First-principles data

orthorhombic In5Al [Cmmm, #65], neutral aluminum vacancy defect (VAl), 36 atoms per supercell by DFT (PBEsol) => density of states N(E) averaged over approximately E_F ± 0.4 eV 0.462 states/eV per atom
rhombohedral ZrSn2Se6 [R-3, #148], nanosheet, layer count 1 by DFT (r2SCAN) => E_vac − E_CBM 5.77 eV
orthorhombic ErSCl [Pmmn, #59], nanosheet, 2 monolayers by HSE06+D3(BJ) => net spin moment 1.00 μB/atom
rhombohedral CoO8Cl2 [R-3, #148], nanosheet, 2 monolayers by DFT (LDA) => E_vac − E_CBM 7.15 eV
Ca2Al2O5 [Ima2], Y substituting for Ca, 1 in 8 by DFT (PBEsol) => net spin magnetization integrated over the cell 1 Bohr magnetons
orthorhombic Cu2HgSiSe2Te2 [Aem2, #39] by mBJ => absorption edge at α = 10 μm⁻¹ 1.594 eV, reflectivity at 589 nm 33.83 %, refractive index n (λ = 589 nm) 3.195, k at 589 nm 1.310, refractive index n (λ = 193 nm) 2.103, k at 193 nm 1.807
orthorhombic Nb5Bi [Cmmm, #65], (100) surface plane, film thickness 6.9 Å by rMS-RPBEl => calculated electronic band gap 0.00 eV
monoclinic BaPtAuBi2 [P2_1/m, #11], (100) surface plane, film thickness 10.0 Å by DFT (PBEsol) => specific surface energy 0.62 J/m²
tetragonal TiFe2In [P4/mmm, #123], (110) surface plane, film thickness 8.5 Å by DFT (PBEsol) (remark: doubtful) => specific surface energy 1.67 J/m²
tetragonal Rh8Cu [I4/mmm, #139], (110) surface plane, film thickness 16.9 Å by r2SCAN+SOC => density of states N(E) averaged over approximately E_F ± 0.2 eV 1.626 states/eV per atom
tetragonal LaZr2Ga2 [I4/mmm, #139], (100) surface plane, film thickness 6.4 Å by DFT (PBEsol) => density of states N(E) averaged over approximately E_F ± 0.2 eV 1.280 states/eV per atom
tetragonal CrN [I4/m, #87], (110) surface plane, film thickness 15.9 Å by DFT (r2SCAN) => work function 4.73 eV
FeAl6Ge2 [P-62m] by PET-OMat-S (machine-learned potential) => compression modulus 79 GPa
hexagonal SrLaIn [P6_3/mmc, #194], neutral indium-on-strontium antisite defect (InSr), 36-atom simulation cell, with respect to the elemental phases by DFT (PBEsol) => E_f -0.23 eV
trigonal LaYGa2Al2 [P-3m1, #164], (11-20) surface plane, film thickness 4.3 Å by DFT (r2SCAN) => density of states N(E) averaged over approximately E_F ± 0.2 eV 0.404 states/eV per atom
orthorhombic CrZrTaC3 [Imm2, #44] by WC (remark: doubtful: it includes the strain energy of another functional's geometry) => formation energy from the elements -0.47 eV atom⁻¹